Simulation summary

Task: estimate the rev-vdW-DF2 result for β-MoHg₂O₄ (under uniaxial strain of +1.6% in the [001] direction).
Answer: volume 18.2 Å³ per atom